[MACE-MPA-0 (machine-learned potential)] Ca3ZnF8 in Cmmm, -1.2% biaxial strain in the (100) plane: energy relative to the unstrained cell = 2.288 meV/atom, mean in-plane stress, positive in tension = -2.030 GPa
[PBE+D3(BJ)] trigonal Bi2SbTe3 in P3m1, #156, -1% biaxial strain in the (0001) plane: energy relative to the unstrained cell = 1.367 meV/atom, mean in-plane stress, positive in tension = -0.675 GPa